Calculated properties

| Formula | Symmetry | Case | Theory | Result |
|---|---|---|---|---|
| TiMoFe₂As₄ | Pm | - | PBEsol+DMFT | largest lasting magnetic moment of any d shell in the paramagnetic regime 1.677 Bohr magnetons; highest instantaneous on-site magnetic moment of the d electrons 2.269 Bohr magnetons |
| IrCoCu₂Al₆ | P3m1 | [0001], [1-100] shear strain component = +4.5% | PBEsol+DMFT | largest lasting magnetic moment of any d shell in the paramagnetic regime 0.089 Bohr magnetons; highest instantaneous on-site magnetic moment of the d electrons 1.304 Bohr magnetons; mass enhancement m*/m 1.087 |
| Fe₂Pd₂Ni₃ | C2/m | +0.8% (001) biaxial strain | PBEsol+DMFT | largest lasting magnetic moment of any d shell in the paramagnetic regime 2.608 Bohr magnetons; highest instantaneous on-site magnetic moment of the d electrons 2.808 Bohr magnetons |
| Ba3Fe2O5 | Immm | - | PBEsol+DMFT | largest lasting magnetic moment of any d shell in the paramagnetic regime 3.804 Bohr magnetons; highest instantaneous on-site magnetic moment of the d electrons 3.850 Bohr magnetons |
| Y₂FeO₄ | I4/mmm | at a pressure of 2 GPa | PBEsol+DMFT | largest lasting magnetic moment of any d shell in the paramagnetic regime 3.450 Bohr magnetons; highest instantaneous on-site magnetic moment of the d electrons 3.528 Bohr magnetons |
| FePt₂Zn | P4/mmm | - | PBEsol+DMFT | largest lasting magnetic moment of any d shell in the paramagnetic regime 2.707 Bohr magnetons; highest instantaneous on-site magnetic moment of the d electrons 2.890 Bohr magnetons |
| ZrMo₃Se₈ | R-3m | - | PBEsol+DMFT | largest lasting magnetic moment of any d shell in the paramagnetic regime 0.310 Bohr magnetons; highest instantaneous on-site magnetic moment of the d electrons 1.836 Bohr magnetons; mass enhancement m*/m 1.218 |
| SrScNi₂Ga₂ | P-3m1 | - | PBEsol+DMFT | largest lasting magnetic moment of any d shell in the paramagnetic regime 0.077 Bohr magnetons; highest instantaneous on-site magnetic moment of the d electrons 1.003 Bohr magnetons; mass enhancement m*/m 1.138 |
| LaMn₂GeSi | I4mm | +1.5% (001) biaxial strain | PBEsol+DMFT | largest lasting magnetic moment of any d shell in the paramagnetic regime 2.208 Bohr magnetons; highest instantaneous on-site magnetic moment of the d electrons 2.796 Bohr magnetons |
| Mg₂LaRh | Cmcm | - | PBEsol+DMFT | largest lasting magnetic moment of any d shell in the paramagnetic regime 0.059 Bohr magnetons; highest instantaneous on-site magnetic moment of the d electrons 1.041 Bohr magnetons; mass enhancement m*/m 1.026 |
| Na₂MnSnTe₄ | P-4 | - | PBEsol+DMFT | largest lasting magnetic moment of any d shell in the paramagnetic regime 4.717 Bohr magnetons; highest instantaneous on-site magnetic moment of the d electrons 4.748 Bohr magnetons |
| CdMoF6 | R-3 | -1.6% biaxial strain in the (0001) plane | PBEsol+DMFT | largest lasting magnetic moment of any d shell in the paramagnetic regime 1.865 Bohr magnetons; highest instantaneous on-site magnetic moment of the d electrons 2.090 Bohr magnetons |
| Lu₃PdNi₂ | P4/mmm | - | PBEsol+DMFT | largest lasting magnetic moment of any d shell in the paramagnetic regime 0.081 Bohr magnetons; highest instantaneous on-site magnetic moment of the d electrons 1.009 Bohr magnetons; mass enhancement m*/m 1.137 |
| Fe₅Co₂Pt | R3m | - | PBEsol+DMFT | largest lasting magnetic moment of any d shell in the paramagnetic regime 2.303 Bohr magnetons; highest instantaneous on-site magnetic moment of the d electrons 2.608 Bohr magnetons |
| Heusler FeCo₂Ga | - | at a pressure of 6 GPa | PBEsol+DMFT | largest lasting magnetic moment of any d shell in the paramagnetic regime 2.563 Bohr magnetons; highest instantaneous on-site magnetic moment of the d electrons 2.773 Bohr magnetons |
| GaVO₄ (gallium vanadate) | Cmcm | - | PBEsol+DMFT | largest lasting magnetic moment of any d shell in the paramagnetic regime 0.000 Bohr magnetons; highest instantaneous on-site magnetic moment of the d electrons 1.473 Bohr magnetons |